First-principles data

Formula	Method	Remark	Reaction energy (each species adsorbed separately) [eV]
reaction cyclo[CH2CH2CHCHCH]* → CpH* + H* on Al-terminated γ-TiAl(110)	rev-vdW-DF2	not checked against measurements	0.00
*N(CH₃)₃ → *CH₃N(CH₂)CH₃ + *H over Mo(110)	RPBE//rev-vdW-DF2	not checked against measurements	-0.49